DFT results

TaNbW2S8 [Pmm2], substitutional antimony on the tungsten site (site 2 of 2), 1 out of 4 by PET-OMat-S (machine-learned potential) (remark: doubtful: it includes the strain energy of another functional's geometry) -> substitution energy 4.66 eV
Cs3Sr2PbCl9 [P-3m1] by PBE0 -> computed band gap Eg 6.22 eV
TaNb2Si6 [C222] by LDA (remark: doubtful: it includes the strain energy of another functional's geometry) -> ΔE_mix vs. P6222 TaSi2 and P6222 NbSi2 -0.775 meV/atom
Mg2ZnCd3SSe5 [P3m1] by GGA-PBE -> ρ 4.475 g/cm^3, mean distance to the closest neighbouring atom 2.580 Å, cell parameter a 4.243 Å, unit-cell edge length c 20.90 Å, mean Zn–neighbor distance (4 nearest neighbors) 2.515 Å, mean Cd–neighbor distance (4 nearest neighbors) 2.644 Å
Mg2CdZnO4 [Pmm2] by MACE-MPA-0 (machine-learned potential) -> volume per atom 10.8 Å³/atom
Co4Pd3 [C2/m] by rVV10 -> largest local spin magnetic moment μ_spin 1.790 μB
TiPdSi2 (010) [P2_1/m], 3.5 Å thin film by GGA-PBE -> E_vac − EF 4.55 eV
SnGe [F-43m], (110) surface, 6.6 Å film, hydrogen-capped by rev-vdW-DF2 -> CBM depth below vacuum 4.05 eV
rock-salt ZrN [Fm-3m], (001) surface, 11.4 Å film by r²SCAN -> density of states within about 0.2 eV of the Fermi energy 0.339 states/eV per atom
CoCu [P4/mmm] by MEAM (force field) -> bulk modulus B0 174 GPa
CdZnO2 [Pmn21], (010) surface, 18.3 Å film by HSE03 -> computed direct gap Eg,dir 0.673 eV
ScNbInC [P63mc] by r²SCAN -> density of states within about 0.2 eV of the Fermi energy 0.302 states/eV per atom
Ge3Si [P3m1] by PET-OMAD-S (machine-learned potential) -> volume per atom 22.0 Å³/atom
Zr6CN5 [P2/m], neutral zirconium vacancy (site 3 of 4), 24-atom simulation cell by GGA-PBEsol -> density of states within about 0.4 eV of the Fermi energy 0.206 states/eV per atom
wurtzite CdTe (11-20) [P6_3mc], 9.4 Å thin film by HSE06@PBE -> CBM depth below vacuum 3.66 eV; vs experiment: CdTe (F-43m): electron affinity 4.5 eV (300 K)
NbWC2 [P4/mmm] by GGA-PBEsol -> volume per atom 10.6 Å³/atom